First-principles data

1. cubic Hf (Fm3̄m): PBEsol density of states within about 0.2 eV of the Fermi energy 1.425 states/eV per atom, ⟨vF⟩ 4.777 10⁵ m/s, orientationally averaged unscreened plasma frequency 6.595 eV, directionally averaged resistivity–mean free path product 5.911 10⁻¹⁶ Ω m², E − E_hcp 68.40 meV atom⁻¹
2. B2 AlCo (Pm3̄m), (001) in-plane biaxial strain of +0.8%: r²SCAN density of states within about 0.2 eV of the Fermi energy 0.372 states/eV per atom, ⟨vF⟩ 3.179 10⁵ m/s, orientationally averaged unscreened plasma frequency 3.806 eV, Drude plasma frequency for light polarized in the basal plane 3.855 eV, Drude ħω_p (c-axis component) 3.707 eV, directionally averaged resistivity–mean free path product 19.25 10⁻¹⁶ Ω m²
3. rhombohedral Hf₂CB (R3̄m), in the Hf₂CN lattice: PBE density of states within about 0.2 eV of the Fermi energy 0.389 states/eV per atom, ⟨vF⟩ 6.100 10⁵ m/s
4. B2 AlRu, uniaxial strain ε = +1.6% along [110]: PBEsol density of states within about 0.2 eV of the Fermi energy 0.778 states/eV per atom, ⟨vF⟩ 5.635 10⁵ m/s, orientationally averaged unscreened plasma frequency 7.839 eV, directionally averaged resistivity–mean free path product 5.543 10⁻¹⁶ Ω m², elastic strain energy 3.208 meV atom⁻¹, longitudinal stress in uniaxial tension (+) or compression (−) 4.780 GPa
5. hcp Cd, applied [0001]–[112̄0] shear of +1.5%: r²SCAN density of states within about 0.2 eV of the Fermi energy 0.224 states/eV per atom, ⟨vF⟩ 13.90 10⁵ m/s, orientationally averaged unscreened plasma frequency 7.887 eV, directionally averaged resistivity–mean free path product 12.55 10⁻¹⁶ Ω m², elastic strain energy 0.157 meV atom⁻¹, τ 0.196 GPa
6. breithauptite (NiSb) (P63/mmc), at 20 GPa: PBEsol density of states within about 0.2 eV of the Fermi energy 0.390 states/eV per atom, ⟨vF⟩ 7.253 10⁵ m/s, orientationally averaged unscreened plasma frequency 6.845 eV, Drude plasma frequency for light polarized in the basal plane 7.066 eV, Drude ħω_p (c-axis component) 6.377 eV, directionally averaged resistivity–mean free path product 9.634 10⁻¹⁶ Ω m²
7. cubic SnPdMgLi (F4̄3m): PBE density of states within about 0.2 eV of the Fermi energy 0.277 states/eV per atom, ⟨vF⟩ 9.610 10⁵ m/s
8. trigonal MoTiTa (P3m1), in the TaWMo lattice: PBEsol density of states within about 0.2 eV of the Fermi energy 1.143 states/eV per atom, orientationally averaged unscreened plasma frequency 5.267 eV, Drude plasma frequency for light polarized in the basal plane 4.938 eV, Drude ħω_p (c-axis component) 5.870 eV, directionally averaged resistivity–mean free path product 7.445 10⁻¹⁶ Ω m², basal-plane ρλ 8.046 10⁻¹⁶ Ω m²
9. hcp Zn (P6₃/mmc), (0001) in-plane biaxial strain of +1.2%: r²SCAN (remark: doubtful: the average over energy may be far from the value at the Fermi level itself, and can even change the other way) density of states within about 0.2 eV of the Fermi energy 0.193 states/eV per atom
10. trigonal MoWBSi (P3m1): PBE density of states within about 0.2 eV of the Fermi energy 0.670 states/eV per atom, ⟨vF⟩ 3.606 10⁵ m/s
11. LaRu2Si2 (I4/mmm): r²SCAN density of states within about 0.2 eV of the Fermi energy 0.390 states/eV per atom, orientationally averaged unscreened plasma frequency 4.171 eV, Drude plasma frequency for light polarized in the basal plane 3.371 eV, Drude ħω_p (c-axis component) 5.427 eV, directionally averaged resistivity–mean free path product 17.02 10⁻¹⁶ Ω m², basal-plane ρλ 25.28 10⁻¹⁶ Ω m²
12. orthorhombic TiAl₂ (Immm), in the Al₂Cu lattice: rVV10 density of states within about 0.2 eV of the Fermi energy 1.238 states/eV per atom, ⟨vF⟩ 2.659 10⁵ m/s
13. tetragonal VTi₂CN₂ (I4mm): PBEsol density of states within about 0.2 eV of the Fermi energy 0.444 states/eV per atom, Voigt–Reuss–Hill shear modulus 206.0 GPa, Young's modulus E in the Hill approximation 503.1 GPa, elastic stiffness c11 562.1 GPa, elastic stiffness c12 223.2 GPa, elastic stiffness c13 124.3 GPa
14. D022 NbAl3 (I4/mmm), at 5 GPa: PBEsol density of states within about 0.2 eV of the Fermi energy 0.126 states/eV per atom, orientationally averaged unscreened plasma frequency 1.689 eV, Drude plasma frequency for light polarized in the basal plane 1.661 eV, Drude ħω_p (c-axis component) 1.742 eV, directionally averaged resistivity–mean free path product 81.61 10⁻¹⁶ Ω m², basal-plane ρλ 82.97 10⁻¹⁶ Ω m²
15. B2 ZnAu: r²SCAN density of states within about 0.2 eV of the Fermi energy 0.209 states/eV per atom
16. γ-AlTi (P4/mmm), (001) in-plane biaxial strain of -1.5%: r²SCAN density of states within about 0.2 eV of the Fermi energy 0.775 states/eV per atom, ⟨vF⟩ 4.210 10⁵ m/s, orientationally averaged unscreened plasma frequency 5.129 eV, Drude plasma frequency for light polarized in the basal plane 5.361 eV, Drude ħω_p (c-axis component) 4.630 eV, directionally averaged resistivity–mean free path product 8.874 10⁻¹⁶ Ω m²